DFT results

Compound	Space group	Case	Theory	Result
γ-SeO<sub>2</sub>	#26	-	r²SCAN+rVV10 and r²SCAN	ν of the strongest IR band 509 cm^-1; IR intensity of the most intense mode 362 km/mol; sum of infrared (IR) band intensities 2162 km/mol; highest polar LO phonon frequency 958 cm^-1
Mg<sub>3</sub>Ga<sub>2</sub>Se<sub>6</sub>	#146	holes	HSE06 + spin-orbit coupling	S (600 K, doping 1e+18 cm⁻³) 679 μV K⁻¹; S (600 K, doping 1e+19 cm⁻³) 481 μV K⁻¹; S (600 K, doping 1e+20 cm⁻³) 284 μV K⁻¹; S (600 K, doping 1e+21 cm⁻³) 100 μV K⁻¹